Simulation summary

| Crystal | System | Functional | Remark | Result |
|---|---|---|---|---|
| single Cs atom on freestanding 1T-HfSe$_2$ monolayer with two Se vacancies at nearest sites on opposite faces | at its landing site | r2SCAN+rVV10 | - | Bader partial charge of cesium 0.86 e; shortest Cs–Se interatomic distance 3.86 Å; shortest Cs–Hf interatomic distance 4.26 Å |
| interstitial Cs in amorphous Si$_2$N$_2$O | net charge +1, mean of the cells | r²SCAN | a learned potential made the glass; the guest binds to a flaw of the glass in some cells | Bader charge of Cs in the initial state of the migration 0.86 e; M$_{tot}$ (initial state of migration) 0.0 μB; shortest interatomic distance to Cs in the initial state of migration 2.74 Å; strain energy of the amorphous host at the initial state of the hop 0.28 eV |